[HSE06] adsorbed Ni atom on free-standing monolayer 2H-WS₂ under 2% biaxial compressive strain (remark: such values missed their lab check): (0/+) CTL above the VBM = 0.79 eV, (0/+) CTL below the CBM = 1.76 eV, charge-state transition energy E(+1/0) on the absolute vacuum scale = -5.24 eV, (-/0) CTL above the VBM = 2.80 eV, (-/0) CTL below the CBM = -0.25 eV, charge-state transition energy E(0/-1) on the absolute vacuum scale = -3.24 eV
[HSE06 on r2SCAN geometries] amorphous multicomponent oxide with In, Ga and Zn cations in a mole ratio of 1:1:4, O atom (bonded to 1 In, 1 Ga and 1 Zn; 3.84 Å from the defect) at interstitial H (charge -1; as H on metal; nearest metals Zn at 1.6 Å, Zn at 1.8 Å, Zn at 2.7 Å, Zn at 3.0 Å and Ga at 3.1 Å) (remark: such values missed their lab check; a learned potential made the glass; usually not the lowest form at this charge): ¹⁷O quadrupole coupling constant (C_Q) = 4.22 MHz